Task: estimate the r²SCAN result for AlN (P63mc) with C on 1.39% of the Al sites (6.7×10²⁰ cm⁻³) (periodic array of neutral dopants, at the undoped r2SCAN lattice, site symmetry m, no spin-orbit coupling) (remark: not checked against measurements; another form is close in energy, and other methods may prefer it).
Answer: calculated mean energy of the majority-spin C p level in the gap above the valence band edge 2.63 eV, calculated lowest energy of the majority-spin C p-like state in the forbidden gap, measured from the valence-band maximum 2.61 eV, calculated maximum energy of the majority-spin C p-derived gap states above the VBM 2.64 eV, occupied fraction of the majority-spin C p-derived defect level in the energy gap 100 % and share on C of the majority-spin C p level in the gap 50 %